We ran rev-vdW-DF2 on the dissociation of adsorbed Hf(NH₃)I into adsorbed Hf(NH₃) and I on the Hf/N-terminated HfN(100) surface (remark: this method missed its lab check; the top lies below the separated reactants or products) and found that its E_TS − E_IS, with the adsorbed reactant as initial state is 0.34 eV.
We ran optB88-vdW//rev-vdW-DF2 on SiHI₂* → SiI₂* + H* on the Si/Ti-terminated C54-TiSi₂(131) surface (lattice parameters a < b < c) (remark: the same calculation in rev-vdW-DF2 missed its lab check; a lower path, on which other bonds change too, may exist) and found that its E_TS − E_IS, with the adsorbed reactant as initial state is 1.18 eV.
We ran r2SCAN+rVV10//rev-vdW-DF2 on the elementary step Si₂H₆* → SiH₃SiH₂* + H* on the EtCp-precovered (3.4 per nm²) Si-terminated CoSi₂(111) surface (in-plane cell area 1.49 nm²) (remark: the same calculation in rev-vdW-DF2 missed its lab check on clean surfaces' barriers; the layer has a lower arrangement that the search missed; the barrier may be too high, as the path starts above the reactants' lowest state; a lower path may have been missed) and found that its E_TS − E_IS, with the adsorbed reactant as initial state is 1.75 eV and its energy of the activated complex relative to the reactant in the gas phase is 1.39 eV.
When the reaction Si3H8* → SiH3SiHSiH3* + H* on Si-terminated NiSi2(111) precovered with 5.2 CH2CHCH2 per nm² (1.15 nm² cell) is calculated with RPBE//rev-vdW-DF2 (remark: the surface itself rearranges; the layer has a lower arrangement that the search missed; the layer rearranges into a lower form than its reference; the search may have missed a lower arrangement of the layer; the barrier may be too low, as DFT didn't follow the whole path; the reactant is unbound in this method, so this means little), the E_TS − E_IS, with the adsorbed reactant as initial state is 1.92 eV.
When CH₃CH₂I* dissociation to CH₂CH₂I* + H* on C₂H₅/Ru(0001) with 4.9 C₂H₅ species/nm² (in-plane cell area 1.02 nm²) is calculated with r2SCAN+rVV10//rev-vdW-DF2 (remark: the same calculation in rev-vdW-DF2 missed its lab check on clean surfaces' barriers; the layer has a lower arrangement that the search missed; the barrier may be too high, as the path starts above the reactants' lowest state; the search may have missed a lower arrangement of the layer), the E_TS − E_IS, with the adsorbed reactant as initial state is 1.13 eV.
We ran r2SCAN+rVV10//rev-vdW-DF2 on CH₃CH(CH₃)OH* dissociation to CH₃CH(CH₂)OH* and H* on Ir(111) with 1.9 preadsorbed methylcyclopentadienyl groups per nm² (in-plane cell area 1.61 nm²) (remark: the same calculation in rev-vdW-DF2 missed its lab check on clean surfaces' barriers) and found that its E_TS − E_IS, with the adsorbed reactant as initial state is 0.63 eV.
When MoO₂Br₂* → MoO₂Br* + Br* over Si-terminated Mo₃Si(110) in the presence of 7.4 CH₃ per nm² (in-plane cell area 1.35 nm²) is calculated with RPBE//rev-vdW-DF2 (remark: the surface itself rearranges; the layer rearranges into a higher form than its reference, and a lower one may exist; the layer has a lower arrangement that the search missed; the reactant is unbound in this method, so this means little), the E_TS − E_IS, with the adsorbed reactant as initial state is 0.81 eV.
When the reaction CC(O)CHC(O)O* → OC(O)CHCO* + C* on Rh(100) is calculated with r2SCAN+rVV10//rev-vdW-DF2 (remark: the same calculation in rev-vdW-DF2 missed its lab check), the E_TS − E_IS, with the adsorbed reactant as initial state is 0.91 eV.
When the cleavage of AlH(CH₃)₂Cl* into AlH(CH₃)₂* and Cl* on the Al/Cu-terminated (101) surface of θ-phase CuAl₂ is calculated with rev-vdW-DF2 (remark: this method missed its lab check; a bond is so stretched that an adsorbate may be little more than its pieces), the E_TS − E_IS, with the adsorbed reactant as initial state is 0.28 eV.
We ran r2SCAN+rVV10//rev-vdW-DF2 on the reaction Al(CH3CH(CH2)CH3)2(Me-amd)* → Al(CH3CH(CH2)CH3)(Me-amd)* + CH3CH(CH2)CH3* on Al-terminated NiAl(100) (Me-amd: N,N'-dimethylacetamidinate) (remark: the same calculation in rev-vdW-DF2 missed its lab check; the saddle is mainly another motion than the bond's breaking) and found that its E_TS − E_IS, with the adsorbed reactant as initial state is 0.07 eV and its energy of the activated complex relative to the reactant in the gas phase is -3.30 eV.
We ran RPBE//rev-vdW-DF2 on WOF₄* dissociation into WF₄* and O* on the Si-terminated (112) surface of tetragonal WSi₂ with 5.6 preadsorbed I atoms per nm² (in-plane cell area 1.24 nm²) (remark: the surface itself rearranges; the layer has a lower arrangement that the search missed; the layer rearranges into a higher form than its reference, and a lower one may exist; may include a further rebuilding of the surface; DFT didn't follow the whole path; the reactant is unbound in this method, so this means little) and found that its E_TS − E_IS, with the adsorbed reactant as initial state is 3.87 eV.
We ran r2SCAN+rVV10//rev-vdW-DF2 on cleavage of hydrogen from surface-bound CH₂NH, with CH₂N and H both staying adsorbed, on Ni₂Al₃(10-11) terminated by aluminum (remark: the same calculation in rev-vdW-DF2 missed its lab check; the surface itself rearranges) and found that its E_TS − E_IS, with the adsorbed reactant as initial state is 1.70 eV and its energy of the activated complex relative to the reactant in the gas phase is -1.10 eV.
When the reaction Si(CH3)(OC(CH3)(CHC(CH3)(O)))* → acac* + SiCH3* on Pt(111) (acac: acetylacetonate) is calculated with RPBE//rev-vdW-DF2, the E_TS − E_IS, with the adsorbed reactant as initial state is 0.66 eV.
We ran rev-vdW-DF2 on the reaction CH2NH* → CH2N* + H* on Si/Ti-terminated Ti5Si3(0001) (remark: this method missed its lab check; the program warned about an electronic state) and found that its E_TS − E_IS, with the adsorbed reactant as initial state is 0.57 eV and its energy of the activated complex relative to the reactant in the gas phase is -2.26 eV.
When the reaction CH3CH(CH3)NH* → CH3CH(CH3)N* + H* on Al/Cu-terminated η2-CuAl(001) (axes b < c < a) is calculated with rev-vdW-DF2 (remark: this method missed its lab check), the E_TS − E_IS, with the adsorbed reactant as initial state is 1.49 eV.
We ran r2SCAN+rVV10//rev-vdW-DF2 on the reaction Mo((CH3)3CN)2(N(CH3)2)2* → Mo(CH3C(CH2)(CH3)N)((CH3)3CN)(N(CH3)2)2* + H* on Si-terminated tetragonal MoSi2(112) precovered with 4.8 Cl per nm² (1.65 nm² cell) (remark: the same calculation in rev-vdW-DF2 missed its lab check on clean surfaces' barriers; the surface itself rearranges; the layer rearranges into a higher form than its reference, and a lower one may exist) and found that its E_TS − E_IS, with the adsorbed reactant as initial state is 2.42 eV and its energy of the activated complex relative to the reactant in the gas phase is 0.13 eV.